Computed values

[r²SCAN+U] orthorhombic Co2Fr5O7 in #69: calculated least direct gap = 0.97 eV
[PBE] tetragonal Li2S4SiSr in #121: formation energy = -1.39 eV per atom
[PBE] rhombohedral Cl2IO3Tm3 in #148: density = 5.99 g/cm³, energy above competing phases = 10 meV/atom
[PBEsol] orthorhombic FeGaO5Sr2 in #46: magnetic moment = 0.00 μB per atom
[r²SCAN+rVV10] tetragonal Cl5CoK3 in #123: formation energy = -1.84 eV per atom
[r²SCAN] monoclinic Al3NiPt in #12: density = 7.52 g/cm³, energy above competing phases = 15 meV/atom, cohesive energy = 5.07 eV/atom, states at Fermi level = 0.19 per eV per atom
[r²SCAN+rVV10] loellingite As2Fe: density = 7.66 g/cm³, energy above competing phases = -59 meV/atom, cohesive energy = 3.85 eV/atom; vs experimental value: density 7.38 g/cm³
[r²SCANh] tetragonal AsLi6Sb in #141: magnetic moment = 0.00 μB per atom